Calculations on SnSi (space group Pmma) with DFT-PBE yield a mean density of states in a window of roughly ±0.2 eV centred on EF of 0.149 states/eV per atom.
Calculations on a neutral vacancy on the Ca sublattice (VCa) in orthorhombic CaH2 (in the calcium-rich limit, using a cell of 24 atoms) with DFT-PBE yield a defect formation energy of 3.6 eV.
With PET-MAD-S 1.6 (machine-learned potential), we obtain for Al4PSb3 (space group Cm) a cell volume per atom of 27 Å³/atom.
With SCAN, we obtain for ScIn2Al2GaN6 (space group Cm) (remark: doubtful: it includes the strain energy of another functional's geometry) a formation energy referenced to the Cm phases of ScIn2Ga3N6 and ScIn2Al3N6 of -5.773 meV/atom.